{"compound": "TaW3SSe7", "space_group": "P3m1", "method": "LDA", "remark": "doubtful: it includes the strain energy of another functional's geometry", "ΔH_f [eV per atom]": -0.65}
{"compound": "TaPtSi", "space_group": "P-62m", "method": "BLYP", "computed band gap [eV]": 0.00}
{"compound": "zincblende SnC", "method": "PBEsol", "remark": "doubtful", "low-frequency dielectric constant": 14.2}
{"compound": "LiS", "space_group": "I4/mmm", "method": "r²SCAN", "cell volume per atom [Å³/atom]": 20.6}
{"compound": "CO2", "space_group": "P42/mnm", "system": "4 GPa", "method": "r2SCAN+D3(BJ)", "remark": "doubtful: two programs disagree under rev-vdW-DF2", "computed minimum direct band gap [eV]": 7.836}
{"compound": "ThCuPO", "space_group": "P4/nmm", "system": "ε_biax = +2% in the (110) plane", "method": "HSE06", "computed band gap [eV]": 0.00}
{"compound": "Mg5ZnSe3Te3", "space_group": "P3m1", "system": "ε_biax = -1.5% in the (11-20) plane", "method": "PET-MAD-S 1.6 (machine-learned potential)", "cell volume per atom [Å³/atom]": 28.7}
{"compound": "ordered Ga0.25Sc0.75N", "space_group": "Imm2", "method": "revTPSS", "ΔH_f [eV per atom]": -1.40}